DFT results

## RuCuAl4 in I422, +1% axial strain in the [110] direction
SevenNet-l3i5 (machine-learned potential) results
V/N: 15.6 Å^3/atom

## bcc tantalum metal
rSCAN results
density of electronic states g(E) within roughly 0.2 eV on either side of the Fermi level: 1.274 states/eV per atom
mean Fermi velocity ⟨vF⟩: 6.174 10⁵ m/s

## HfRuCrN3 in I4mm
DFT (LDA) results
density of electronic states g(E) within roughly 0.2 eV on either side of the Fermi level: 0.521 states/eV per atom
spin polarization near the Fermi level: 55.90 %
largest on-site spin moment: 2.525 μ_B

## AuCuSn2 in Pnnm, +2% uniaxial strain along [010]
DFT (PBE) results
V/N: 21.8 Å^3/atom